Q: What does r²SCAN+rVV10 with HSE06 band edges give for phosphorus at an interstitial site (P_i) in rock-salt PbSe [Fm-3m, no. 225] (best-case growth conditions for incorporation, μ_P = 0 eV with the elemental standard state as zero) (remark: a lower state may be missing; not checked against measurements)?
A: The formation energy with Fermi level at valence band top (charge +3) is 1.92 eV, the formation energy with Fermi level at valence band top (charge +2) is 2.61 eV, the formation energy with Fermi level at valence band top (charge 0) is 2.64 eV and the formation energy with Fermi level at valence band top (charge -1) is 2.96 eV.

Q: What does r²SCAN with HSE06 band edges give for substitutional erbium on the hafnium site (Er_Hf) in zircon-type HfSiO4 (best-case growth conditions for incorporation, μ_Er = -8.44 eV and μ_Hf = -9.45 eV with the elemental standard states as zero) (remark: the guest's 4f shell is frozen; not checked against measurements)?
A: The formation energy with Fermi level at valence band top (charge +1) is 2.46 eV, the formation energy with Fermi level at valence band top (charge -1) is 2.98 eV and the formation energy with Fermi level in mid gap is -0.65 eV.